Simulation summary

Al2Ti2GeO9 (C2/m), neutral Li interstitial, 56-atom cell by r2SCAN+rVV10 (remark: doubtful: the cell isn't fully relaxed) -> cell spin magnetic moment 1 Bohr magnetons, max. atomic spin moment m_s 0.282 Bohr magnetons
LaSnSe (I4/mmm), neutral Sn-on-Se antisite, 30-atom cell, from the pure elements by PET-OMAD-S (machine-learned potential) -> defect formation energy 1.53 eV
tetragonal Sr₂Pt₃InGe₄ (strontium platinum indium germanide) (P4̄m2), neutral Pt vacancy (5-fold site), 30-atom cell by SCAN+rVV10 -> mean density of states in a window of roughly ±0.4 eV centred on E_F 0.406 states/eV per atom
HfCuSi₂ (hafnium copper silicide), (100) surface slab, about 7 Å thick by DFT (LDA) -> mean density of states in a window of roughly ±0.2 eV centred on E_F 0.581 states/eV per atom